Simulation summary

TaNI4* + H* → TaNI3* + HI* on the N-terminated ε-TaN(10-11) surface | harmonic transition-state theory on optB88-vdW//rev-vdW-DF2 (remark: the same calculation in rev-vdW-DF2 missed its lab check on barriers; only an estimate, as no saddle converged) | log10 of the forward rate constant in s⁻¹ at 200 °C, per site at unit coverages -12.7 | log10 of the forward rate constant in s⁻¹ at 300 °C, per site at unit coverages -8.1 | log10 of the forward rate constant in s⁻¹ at 400 °C, per site at unit coverages -4.8 | log₁₀(k_−1/s⁻¹), reverse step, per site with θ = 1 for each reacting adsorbate, T = 300 °C 3.0
gaseous ReOF2⁻, anion of: difluorooxorhenium | ωB97M-V//ωB97X-D3(BJ) (remark: a ground state's spin is unsure) | ground-state 2S + 1 value 3
amorphous SiO2, reaction Si-O + HF → Si-F + H-O of one molecule with one Si-O bond, at one 1.62 Å bond picked as typical, with the attacked Si bonded to 4 O, and the leaving O to 2 Si at an angle of 128° to the bond | rev-vdW-DF2 on r2SCAN+rVV10 geometries (remark: the same calculation in r2SCAN+rVV10 missed its lab check on reaction energies; a learned potential made the glass) | reaction energy relative to the gas-phase molecule and the pristine glass (negative = exothermic) 0.32 eV
Si4O5N2 on Si(001), Si atom (bonded to 3 O at 1.60 to 1.63 Å and 1 Si at 2.33 Å; 0.7 Å into the Si from the interface) in a stack | HSE06 (remark: one small model of the interface) | Si IAO charge (ground state) 1.41 e
bimolecular gas-phase abstraction step H + MoF5 → MoF4 + HF | ωB97X-D3(BJ) | Hirshfeld stockholder charge on the first product's molybdenum atom 1.01 e | H-F distance (new bond, second product) 0.93 Å | Mayer bond index for the H-F bond formed in the second product 0.97
Se_ad on the S-terminated surface of free-standing monolayer WSSe (Janus 2H) | HSE06 (remark: not checked against measurements) | ΔEf (q = 0, solid Se reference) 1.37 eV
Ga–Se pair (neutral atoms, isolated), lowest-energy spin-unrestricted solution found | scalar-relativistic r2SCAN | excess of α over β electrons at an interatomic distance of 1.2 Å 1 | excess of α over β electrons at an interatomic distance of 1.3 Å 1 | excess of α over β electrons at an interatomic distance of 1.4 Å 1 | excess of α over β electrons at an interatomic distance of 1.5 Å 1 | excess of α over β electrons at an interatomic distance of 1.6 Å 1 | excess of α over β electrons at an interatomic distance of 1.8 Å 1
amorphous phase of In-Ga-Zn-O with 1:2:1 cation stoichiometry, In atom (neighbours O at 2.08, 2.11, 2.12, 2.16 and 2.17 Å; nearest metal Ga at 3.16 Å; 4.88 Å from the defect) at an O vacancy holding one H (charge 0; as H on metal; the missing O was bonded to 1 In and 2 Zn; nearest metals Zn at 1.8 Å, Zn at 1.8 Å, In at 2.6 Å, Ga at 3.3 Å and Ga at 3.7 Å) | LAK on r2SCAN geometries (remark: not checked against measurements; a learned potential made the glass; the isotropic part lacks core polarization; this form is never the stable one in HSE06) | a_iso(¹¹⁵In) 51.9 MHz | ¹¹⁵In HFCC (smallest-magnitude principal component) 48.9 MHz | principal ¹¹⁵In hyperfine coupling constant of intermediate magnitude 49.6 MHz | ¹¹⁵In hyperfine coupling tensor principal component (largest in magnitude) 57.0 MHz
beta-Si3N4 (#176), phosphorus-hafnium pair (P_Si–Hf_Si), charge -3, C1 symmetry, atom: the defect's P, with 2 N as neighbours | PBEsol at r2SCAN's lattice (remark: further local modes may be missing) | Einstein wavenumber ν̃_E in the stiffest direction with the remaining atoms held fixed 399 cm-1
the reaction BOH* → OH* + B* on Mo(110) | RPBE//rev-vdW-DF2 | activation barrier relative to the adsorbed reactant 1.63 eV
reaction Ru(C2H5)Cp(CO)2* + O* → Ru(cyclo[CCHCHCHCH])(C2H5)(CO)2* + OH* on Ru(10-11) | harmonic transition-state theory on rev-vdW-DF2 (remark: this method missed its lab check on barriers; a ligand is bound by another atom than usual; a pose with a barely broken bond is lower) | log₁₀(k_−1/s⁻¹), reverse step, per site with θ = 1 for each reacting adsorbate, T = 300 °C -0.8
α-Al2O3 (#167), iron on the aluminum site (Fe_Al), charge 0, spin 5/2, about C3 symmetry, nucleus: Al with 6 O at 1.85 to 1.98 Å, 3.47 Å from the atom with the most spin, mean of 3 alike | r2SCAN on HSE06 geometries | spin-up minus spin-down electron count in the atom's Voronoi cell 0.004 electrons
CoSi (#198), bound O–vacancy pair, with the vacancy on the Co site,, 2 Si and 1 Co around the oxygen atom | r2SCAN+rVV10 on rescaled r2SCAN geometries (remark: not checked against measurements) | interstitial O–vacancy binding energy without zero-point correction (positive = attractive) 1.76 eV | O–vacancy binding energy (relative to interstitial O, positive for attraction, with r2SCAN ZPE correction) 1.78 eV
NiAl (#221), solute Fe atoms, chemical-potential range limited by precipitation of the pure elements or by vacancies forming spontaneously, without other compounds as competing phases | r²SCAN (remark: this method missed its lab check; this route is in doubt) | Q (V_Ni mechanism, equilibrium, Ni-rich, from the most stable site) 4.72 eV | Al-rich equilibrium activation enthalpy of diffusion via V_Ni, with its most stable site as the zero of energy 2.82 eV
amorphous Si2N2O, reaction Si-N + HBr → Si-Br + H-N of one molecule with one Si-N bond, at one 1.75 Å bond picked as typical, with the attacked Si bonded to 2 O and 2 N, and the leaving N to 3 Si at angles of 131° and 132° to the bond | rev-vdW-DF2 on r2SCAN+rVV10 geometries (remark: barely checked against measurements; a learned potential made the glass; probably about 0.2 eV too low, to judge by coupled cluster on molecules) | transition-state energy relative to the gas-phase molecule and pristine glass 2.83 eV | ETS − E(lowest state of the molecule beside the bond) 1.41 eV
tetragonal SrTiO3, hydrogen-vacancy pair (H_i–V_Sr), charge 0, spin 1/2, about C1 symmetry, nucleus: O with 2 Ti at 1.90 to 2.06 Å and 2 Sr at 2.56 to 2.72 Å, 2.66 Å from the atom with the most spin | PBEsol on HSE06 geometries (remark: this charge is never the stable one; some of the distortion may be the host's own) | Fermi contact hyperfine coupling a_iso of ¹⁷O -5.52 MHz | anisotropic ¹⁷O hyperfine coupling constant b (A∥ = a + 2b) -13.2 MHz | ¹⁷O NQCC -1.51 MHz | spin-up minus spin-down electron count in the atom's Voronoi cell 0.086 electrons